First-principles data

- HgBi₂ [No. 15]: r²SCAN+rVV10 plasma frequency 8.28 eV, rms Fermi velocity 14.2 ×10⁵ m/s, resistivity times mean free path 10.5 ×10⁻¹⁶ Ω m², lowest plasma frequency 8.00 eV, highest plasma frequency 8.82 eV, resistivity times mean free path along best axis 9.07 ×10⁻¹⁶ Ω m²